Calculated properties

low-density amorphous InGaZnO4 (5.24 g/cm³), O atom (bonded to 1 In, 1 Ga and 1 Zn; 3.37 Å from the defect) at an O vacancy (charge +2; the missing O was bonded to 1 In, 1 Ga and 1 Zn; nearest metals Ga at 2.1 Å, In at 2.4 Å, Zn at 2.4 Å, Zn at 2.8 Å and In at 3.2 Å) by HSE06 on r2SCAN geometries (remark: such values missed their lab check; a learned potential made the glass) → quadrupole coupling C_Q of ¹⁷O 5.43 MHz